Computed values

compound & functional & remark & barrier for replacement of a surface-layer atom by the adatom (exchange process) [eV] \\
\hline
single W adatom on Cu(100) with Ir in a quarter of its top layer & RPBE & not checked against measurements; the adatom is metastable, as it's lower once it enters or rearranges the surface; it may sink or react before it hops; the adatom is partly embedded, or the surface buckles under it; the added element's arrangement is assumed & 0.233 \\